At the r²SCAN level, CaLa2Ir (space group R3m) (external pressure of 2 GPa) shows a DOS within ~0.2 eV of EF of 1.029 states/eV per atom and a mean magnitude of the group velocity on the Fermi surface of 3.127 10⁵ m/s. According to HSE06, HfSn2 (space group Cmcm) (-2.25% biaxial strain parallel to (001)) has a DOS within ~0.2 eV of EF of 0.279 states/eV per atom, an energy difference ΔE with respect to the unstrained lattice of 10.54 meV per atom and an average of the two in-plane principal stresses (tension taken as positive) of -3.436 GPa. At the r²SCAN level, CV2 (space group P-3m1) (+1.8% shear strain between [0001] and [1-100]) shows a DOS within ~0.2 eV of EF of 0.428 states/eV per atom, a mean magnitude of the group velocity on the Fermi surface of 2.337 10⁵ m/s, an energy difference ΔE with respect to the unstrained lattice of 0.831 meV per atom and a τ_shear of 1.154 GPa. According to HSEsol, MoZn3Ga3 (space group R-3m) has a DOS within ~0.2 eV of EF of 0.333 states/eV per atom.